{"formula": "As2FeAlO6", "sg": "R3m", "xc": "GGA-PBE", "remark": "doubtful", "harmonic mean of the directional hole effective masses [mₑ]": 2.619}
{"formula": "Au-Cu-Sn compound Au3CuSn4", "sg": "C2/m", "xc": "SevenNet-0 (machine-learned potential)", "incompressibility [GPa]": 70}
{"formula": "indium monotelluride", "case": "substitutional Hg on the In site in a sheet, 1 in 18", "xc": "GGA-PBE", "remark": "doubtful: a missing or small moment may come from starting with too little spin, or none", "net μ_spin per cell [Bohr magnetons]": 0.000, "max. atomic spin moment ms [Bohr magnetons]": 0.000}
{"formula": "LaScAl2O6", "sg": "Imm2", "case": "(100) surface, 5.3 Å film", "xc": "r²SCAN", "remark": "doubtful: the cells may differ in a second way, such as a distortion that only some of them made, so their differences needn't come from the stated change", "IP [eV]": 5.14}
{"formula": "LuIn3", "sg": "Pm-3m", "case": "(111) surface, 10.4 Å film", "experiment": "bulk LuIn3 (AuCu3 type, Pm-3m): band gap = 0 eV (a metal, no gap)", "xc": "DFT-LDA", "theoretical band gap Eg [eV]": 0.00}
{"formula": "NiTeSe", "sg": "P3m1", "xc": "PET-OMat-S (machine-learned potential)", "V/N [Å³/atom]": 20.4}
{"formula": "Ir2SbAsS2 (001) surface", "sg": "P21", "case": "5.9 Å film", "xc": "GGA-PBEsol", "surface energy [J m⁻²]": 1.29}
{"formula": "In2Sn2O6IBr", "sg": "Fmmm", "xc": "GGA-PBEsol", "alloy formation enthalpy from the Pmmm parent compounds InSnO3Br and InSnO3I [meV/atom]": 6.163}